Formula; System; Functional; Remark; Result
a-Ga-Zn-O (cation ratio Ga:Zn = 5:1); "Ga atom (neighbours O at 1.83, 1.86, 1.87, 1.94 and 2.13 Å; nearest metal Ga at 2.91 Å; 5.11 Å from the defect) at an O vacancy (charge +1; the missing O was bonded to 3 Ga; nearest metals Ga at 1.9 Å, Ga at 2.1 Å, Ga at 2.4 Å, Ga at 2.4 Å and Ga at 3.2 Å)"; LAK on r2SCAN geometries; "a learned potential made the glass; this form is never the stable one in HSE06"; "spin-up minus spin-down s-electron count in the atomic PAW sphere 0.002 electrons; on-site p spin magnetisation within the PAW radius 0.001 electrons; n_d↑ − n_d↓ in the atom's PAW sphere 0.001 electrons"
amorphous InGaZnO4; "O atom (neighbours Ga at 1.84 Å (which has 3 O), Zn at 1.97 Å (4 O), In at 2.15 Å (4 O); 2.6 Å from the defect) at an O vacancy holding one H (charge 0; as H on metal; the missing O was bonded to 1 Ga and 2 Zn; nearest metals Ga at 1.7 Å, Zn at 2.1 Å, In at 2.6 Å, Zn at 3.0 Å and Zn at 3.4 Å)"; LAK on r2SCAN geometries; "a learned potential made the glass; this form is never the stable one in HSE06"; "spin-up minus spin-down s-electron count in the atomic PAW sphere 0.008 electrons; on-site p spin magnetisation within the PAW radius 0.089 electrons"
amorphous InGaZnO_x (In/Ga/Zn molar ratio 1/4/1); "In atom (neighbours O at 2.15, 2.17, 2.18, 2.19 and 2.20 Å; nearest metal Ga at 3.06 Å; 4.1 Å from the defect) at an O vacancy (charge +1; the missing O was bonded to 1 In and 2 Ga; nearest metals In at 1.6 Å, Ga at 2.6 Å, Ga at 3.1 Å, Zn at 3.3 Å and Ga at 3.4 Å)"; HSE06 on r2SCAN geometries; "a learned potential made the glass; this form is never the stable one in HSE06"; "spin-up minus spin-down s-electron count in the atomic PAW sphere 0.004 electrons; on-site p spin magnetisation within the PAW radius 0.000 electrons; n_d↑ − n_d↓ in the atom's PAW sphere 0.001 electrons"
amorphous Ga-Zn oxide (Ga:Zn = 1:2); "O atom (neighbours Zn at 1.92 Å (which has 3 O), Zn at 1.93 Å (4 O), Zn at 1.96 Å (4 O), Zn at 2.05 Å (5 O); 3.56 Å from the defect) at an O vacancy (charge +1; the missing O was bonded to 1 Ga and 3 Zn; nearest metals Zn at 2.0 Å, Zn at 2.1 Å, Zn at 2.3 Å, Zn at 3.0 Å and Ga at 3.0 Å)"; r²SCAN; "a learned potential made the glass; this form is never the stable one in HSE06"; "spin-up minus spin-down s-electron count in the atomic PAW sphere 0.004 electrons; on-site p spin magnetisation within the PAW radius 0.045 electrons"
amorphous In-Ga-Zn oxide (In:Ga:Zn = 4:1:1); "Zn atom (neighbours O at 1.87, 1.91 and 1.93 Å; nearest metal In at 3.05 Å; 1.96 Å from the defect) at an O vacancy holding one H (charge 0; as H on metal; the missing O was bonded to 1 In and 2 Ga; nearest metals In at 1.9 Å, Zn at 2.0 Å, In at 2.4 Å, In at 2.5 Å and Ga at 3.4 Å)"; LAK on r2SCAN geometries; "a learned potential made the glass; the structure isn't a minimum in HSE06; this form is never the stable one in HSE06"; "spin-up minus spin-down s-electron count in the atomic PAW sphere 0.000 electrons; on-site p spin magnetisation within the PAW radius 0.015 electrons; n_d↑ − n_d↓ in the atom's PAW sphere 0.020 electrons"
amorphous InGaZnO_x (In/Ga/Zn molar ratio 2/1/1); "In atom (neighbours O at 2.13, 2.20, 2.21, 2.23, 2.23 and 2.25 Å; nearest metal Zn at 3.08 Å; 4.31 Å from the defect) at interstitial H (charge 0; as H on metal; nearest metals Zn at 1.7 Å, In at 2.5 Å, Ga at 2.6 Å, In at 2.7 Å and In at 2.7 Å)"; r²SCAN; "a learned potential made the glass; this form is never the stable one in HSE06"; "spin-up minus spin-down s-electron count in the atomic PAW sphere -0.002 electrons; on-site p spin magnetisation within the PAW radius 0.000 electrons; n_d↑ − n_d↓ in the atom's PAW sphere 0.001 electrons"
amorphous InGaZnO_x (In/Ga/Zn molar ratio 2/2/1); "O atom (neighbours Zn at 2.01 Å (which has 4 O), Ga at 2.09 Å (5 O), In at 2.16 Å (6 O), In at 2.31 Å (6 O); 2.51 Å from the defect) at interstitial H (charge 0; as H on metal; nearest metals Zn at 1.7 Å, Ga at 1.9 Å, In at 2.9 Å, Ga at 3.1 Å and In at 3.1 Å)"; LAK on r2SCAN geometries; "a learned potential made the glass; the structure isn't a minimum in HSE06; this form is never the stable one in HSE06"; "spin-up minus spin-down s-electron count in the atomic PAW sphere 0.003 electrons; on-site p spin magnetisation within the PAW radius 0.121 electrons"
amorphous InGaZnO_x (In/Ga/Zn molar ratio 1/3/6); "Zn atom (neighbours O at 1.87, 1.96, 2.01 and 2.08 Å; nearest metal Zn at 2.93 Å; 3.71 Å from the defect) at interstitial H (charge 0; as H on metal; nearest metals Zn at 1.7 Å, Zn at 1.7 Å, Zn at 2.8 Å, Zn at 3.0 Å and Zn at 3.1 Å)"; r²SCAN; "a learned potential made the glass; the structure isn't a minimum in HSE06; this form is never the stable one in HSE06"; "spin-up minus spin-down s-electron count in the atomic PAW sphere -0.002 electrons; on-site p spin magnetisation within the PAW radius -0.002 electrons; n_d↑ − n_d↓ in the atom's PAW sphere 0.005 electrons"
amorphous InGaZnO_x (In/Ga/Zn molar ratio 5/1/6); "O atom (neighbours In at 2.05 Å (which has 3 O), In at 2.08 Å (5 O), In at 2.22 Å (6 O); 3.63 Å from the defect) at an O vacancy (charge +1; the missing O was bonded to 2 In and 2 Zn; nearest metals In at 2.0 Å, Zn at 2.1 Å, In at 2.2 Å, Zn at 2.6 Å and Ga at 3.6 Å)"; r²SCAN; "a learned potential made the glass; this form is never the stable one in HSE06"; "spin-up minus spin-down s-electron count in the atomic PAW sphere 0.004 electrons; on-site p spin magnetisation within the PAW radius 0.063 electrons"
a-In-Ga-O (cation ratio In:Ga = 1:2); "H atom (neighbours In at 2.05 Å (which has 6 O), In at 2.19 Å (5 O); nearest O at 1.81 and 2.40 Å) at an O vacancy holding two H (charge +1; as two H on metals; the missing O was bonded to 1 In and 2 Ga; nearest metals Ga at 1.8 Å, In at 2.4 Å, In at 3.1 Å, Ga at 3.3 Å and Ga at 3.4 Å)"; LAK on r2SCAN geometries; "a learned potential made the glass; this form is never the stable one in HSE06"; spin-up minus spin-down s-electron count in the atomic PAW sphere 0.207 electrons
amorphous InGaZnO_x (In/Ga/Zn molar ratio 1/1/4); "Zn atom (neighbours O at 1.93, 1.93 and 2.04 Å; nearest metal Zn at 2.95 Å; 1.99 Å from the defect) at an O vacancy (charge +1; the missing O was bonded to 2 In and 2 Zn; nearest metals In at 1.7 Å, Zn at 2.0 Å, Zn at 2.3 Å, Ga at 3.0 Å and In at 3.1 Å)"; LAK on r2SCAN geometries; "a learned potential made the glass; this form is never the stable one in HSE06"; "spin-up minus spin-down s-electron count in the atomic PAW sphere 0.013 electrons; on-site p spin magnetisation within the PAW radius 0.021 electrons; n_d↑ − n_d↓ in the atom's PAW sphere 0.015 electrons"
amorphous InGaZnO_x (In/Ga/Zn molar ratio 3/1/2); "In atom (neighbours O at 2.11, 2.12, 2.16, 2.19, 2.21 and 2.24 Å; nearest metal In at 3.13 Å; 4.6 Å from the defect) at an O vacancy (charge +1; the missing O was bonded to 2 In and 1 Ga; nearest metals Ga at 1.7 Å, In at 2.2 Å, In at 2.4 Å, Ga at 3.2 Å and Zn at 3.4 Å)"; HSE06 on r2SCAN geometries; "a learned potential made the glass; it may ionize in a larger cell; this form is never the stable one in HSE06"; "spin-up minus spin-down s-electron count in the atomic PAW sphere 0.003 electrons; on-site p spin magnetisation within the PAW radius 0.002 electrons; n_d↑ − n_d↓ in the atom's PAW sphere 0.002 electrons"
a-In-Zn-O (cation ratio In:Zn = 1:5); "Zn atom (neighbours O at 1.97, 1.99 and 2.01 Å; H at 1.67 Å; nearest metal Zn at 3.00 Å; 1.67 Å from the defect) at interstitial H (charge 0; as H on metal; nearest metals Zn at 1.7 Å, Zn at 1.7 Å, In at 2.8 Å, Zn at 3.0 Å and In at 3.0 Å)"; HSE06 on r2SCAN geometries; "a learned potential made the glass; the structure isn't a minimum in HSE06; this form is never the stable one in HSE06"; "spin-up minus spin-down s-electron count in the atomic PAW sphere -0.009 electrons; on-site p spin magnetisation within the PAW radius 0.011 electrons; n_d↑ − n_d↓ in the atom's PAW sphere 0.032 electrons"
a-In-Zn-O (cation ratio In:Zn = 1:2); "O atom (neighbours Zn at 1.95 Å (which has 4 O), Zn at 2.03 Å (5 O), In at 2.11 Å (4 O), In at 2.23 Å (6 O); 3.04 Å from the defect) at an O vacancy (charge +1; the missing O was bonded to 2 In and 2 Zn; nearest metals In at 2.0 Å, Zn at 2.3 Å, Zn at 2.5 Å, In at 2.7 Å and Zn at 3.2 Å)"; LAK on r2SCAN geometries; "a learned potential made the glass; it may ionize in a larger cell; this form is never the stable one in HSE06"; "spin-up minus spin-down s-electron count in the atomic PAW sphere 0.006 electrons; on-site p spin magnetisation within the PAW radius 0.058 electrons"
amorphous Ga-Zn oxide (Ga:Zn = 2:1); "Ga atom (neighbours O at 1.83, 1.84, 1.84 and 1.90 Å; nearest metal Zn at 3.00 Å; 4.76 Å from the defect) at an O vacancy (charge +1; the missing O was bonded to 2 Ga and 1 Zn; nearest metals Ga at 1.8 Å, Zn at 2.4 Å, Ga at 3.0 Å, Ga at 3.1 Å and Ga at 3.2 Å)"; r²SCAN; "a learned potential made the glass; this form is never the stable one in HSE06"; "spin-up minus spin-down s-electron count in the atomic PAW sphere 0.004 electrons; on-site p spin magnetisation within the PAW radius 0.003 electrons; n_d↑ − n_d↓ in the atom's PAW sphere 0.001 electrons"
a-Ga-Zn-O (cation ratio Ga:Zn = 1:5); "Zn atom (neighbours O at 1.86, 1.93 and 1.96 Å; nearest metal Ga at 2.52 Å; 2.68 Å from the defect) at an O vacancy holding one H (charge 0; as H on metal; the missing O was bonded to 1 Ga and 3 Zn; nearest metals Ga at 1.7 Å, Zn at 2.2 Å, Zn at 2.3 Å, Zn at 2.7 Å and Zn at 3.3 Å)"; LAK on r2SCAN geometries; "a learned potential made the glass; it may ionize in a larger cell; this form is never the stable one in HSE06"; "spin-up minus spin-down s-electron count in the atomic PAW sphere 0.029 electrons; on-site p spin magnetisation within the PAW radius 0.054 electrons; n_d↑ − n_d↓ in the atom's PAW sphere 0.023 electrons"
amorphous InGaZnO_x (In/Ga/Zn molar ratio 1/3/2); "Zn atom (neighbours O at 1.90, 1.99, 2.03 and 2.09 Å; nearest metal Ga at 3.03 Å; 4.69 Å from the defect) at an O vacancy holding one H (charge 0; as H on metal; the missing O was bonded to 1 In, 1 Ga and 1 Zn; nearest metals Zn at 1.9 Å, In at 2.2 Å, Ga at 2.9 Å, Zn at 3.3 Å and Zn at 3.7 Å)"; LAK on r2SCAN geometries; "a learned potential made the glass; this form is never the stable one in HSE06"; "spin-up minus spin-down s-electron count in the atomic PAW sphere 0.003 electrons; on-site p spin magnetisation within the PAW radius 0.003 electrons; n_d↑ − n_d↓ in the atom's PAW sphere 0.002 electrons"
amorphous InGaZnO_x (In/Ga/Zn molar ratio 2/3/1); "O atom (neighbours Ga at 1.87 Å (which has 4 O), In at 2.10 Å (4 O), In at 2.25 Å (6 O); 3.1 Å from the defect) at an O vacancy holding one H (charge 0; as H on metal; the missing O was bonded to 2 In, 1 Ga and 1 Zn; nearest metals In at 1.9 Å, In at 2.0 Å, In at 2.6 Å, In at 2.8 Å and Ga at 3.4 Å)"; HSE06 on r2SCAN geometries; "a learned potential made the glass; this form is never the stable one in HSE06"; "spin-up minus spin-down s-electron count in the atomic PAW sphere 0.009 electrons; on-site p spin magnetisation within the PAW radius 0.082 electrons"
amorphous InGaZnO_x (In/Ga/Zn molar ratio 1/1/2); "H atom (neighbours Zn at 1.72 Å (which has 4 O), In at 1.85 Å (4 O); nearest O at 2.42 and 2.56 Å) at interstitial H (charge 0; as H on metal; nearest metals Zn at 1.7 Å, In at 1.8 Å, Zn at 2.7 Å, Ga at 3.3 Å and In at 3.4 Å)"; HSE06 on r2SCAN geometries; "a learned potential made the glass; the structure isn't a minimum in HSE06; this form is never the stable one in HSE06"; spin-up minus spin-down s-electron count in the atomic PAW sphere 0.089 electrons
amorphous In-Ga-Zn oxide (In:Ga:Zn = 4:2:3); "In atom (neighbours O at 2.08, 2.10, 2.12, 2.13 and 2.22 Å; nearest metal Zn at 2.97 Å; 4.73 Å from the defect) at an O vacancy (charge +1; the missing O was bonded to 3 In; nearest metals In at 2.1 Å, In at 2.1 Å, In at 2.5 Å, Zn at 2.9 Å and In at 3.3 Å)"; LAK on r2SCAN geometries; "a learned potential made the glass; it may ionize in a larger cell; this form is never the stable one in HSE06"; "spin-up minus spin-down s-electron count in the atomic PAW sphere 0.004 electrons; on-site p spin magnetisation within the PAW radius 0.003 electrons; n_d↑ − n_d↓ in the atom's PAW sphere 0.000 electrons"
a-Ga-Zn-O (cation ratio Ga:Zn = 1:1); "Ga atom (neighbours O at 1.77 and 1.83 Å; H at 1.75 Å; nearest metal Zn at 2.62 Å; 1.63 Å from the defect) with the most spin in its sphere at an O vacancy holding one H (charge 0; as H on metal; the missing O was bonded to 2 Ga and 1 Zn; nearest metals Ga at 1.6 Å, Ga at 1.9 Å, Zn at 2.5 Å, Zn at 3.0 Å and Zn at 3.3 Å)"; HSE06 on r2SCAN geometries; "a learned potential made the glass; this form is never the stable one in HSE06"; "spin-up minus spin-down s-electron count in the atomic PAW sphere 0.110 electrons; on-site p spin magnetisation within the PAW radius 0.117 electrons; n_d↑ − n_d↓ in the atom's PAW sphere 0.008 electrons"
a-In-Ga-O (cation ratio In:Ga = 1:1); "Ga atom (neighbours O at 1.81, 1.82 and 1.87 Å; nearest metal Ga at 3.12 Å; 1.87 Å from the defect) at an O vacancy (charge +1; the missing O was bonded to 1 In and 2 Ga; nearest metals Ga at 1.8 Å, Ga at 1.9 Å, In at 2.3 Å, In at 3.5 Å and Ga at 3.6 Å)"; HSE06 on r2SCAN geometries; "a learned potential made the glass; this form is never the stable one in HSE06"; "spin-up minus spin-down s-electron count in the atomic PAW sphere 0.028 electrons; on-site p spin magnetisation within the PAW radius 0.051 electrons; n_d↑ − n_d↓ in the atom's PAW sphere 0.015 electrons"
amorphous In-Zn oxide (In:Zn = 5:1); "O atom (neighbours Zn at 2.05 Å (which has 5 O), In at 2.17 Å (4 O), In at 2.22 Å (4 O), In at 2.23 Å (5 O); 1.99 Å from the defect) at an O vacancy (charge +1; the missing O was bonded to 2 In and 1 Zn; nearest metals In at 1.6 Å, Zn at 2.1 Å, In at 2.5 Å, In at 2.6 Å and Zn at 2.7 Å)"; r²SCAN; "a learned potential made the glass; it may ionize in a larger cell; this form is never the stable one in HSE06"; "spin-up minus spin-down s-electron count in the atomic PAW sphere 0.010 electrons; on-site p spin magnetisation within the PAW radius 0.078 electrons"
amorphous In-Ga-Zn oxide (In:Ga:Zn = 2:1:2); "In atom (neighbours O at 2.08, 2.12, 2.16, 2.16 and 2.22 Å; nearest metal Zn at 3.03 Å; 3.17 Å from the defect) at interstitial H (charge 0; as H on metal; nearest metals Zn at 1.7 Å, In at 2.0 Å, Zn at 3.1 Å, In at 3.2 Å and Ga at 3.3 Å)"; r²SCAN; "a learned potential made the glass; the structure isn't a minimum in HSE06; this form is never the stable one in HSE06"; "spin-up minus spin-down s-electron count in the atomic PAW sphere -0.002 electrons; on-site p spin magnetisation within the PAW radius -0.002 electrons; n_d↑ − n_d↓ in the atom's PAW sphere 0.000 electrons"